{"compound": "short-circuited Co(0001)/Pca2_1-Hf0.5Zr0.5O2(111)/Co(0001) heterostructure", "system": "6 cation planes thick, ordered alloy, hcp Co strained to fit the film, abrupt single-domain model, polarization counted from cubic fluorite, at the interface that the polarization points toward", "method": "r2SCAN+rVV10", "remark": "not checked against measurements", "density of atomic contacts across the interface between film-side Zr and electrode-side Co [per nm²]": 15.5, "shortest Zr(film)–Co(electrode) distance [angstrom]": 2.94, "mean contact distance between the film's zirconium and the electrode's cobalt atoms [angstrom]": 3.09}